Simulation summary

tetragonal TiHg2 in I4/mmm, No. 139, (001) slab by r2SCAN => surface formation energy 0.72 J m⁻²